Task: estimate the HSE result for a (001) slab of weberite-type Ag2NiGaF7 (terminated by F over 2 F, from the bulk band edges).
Answer: CBM depth below vacuum 4.26 eV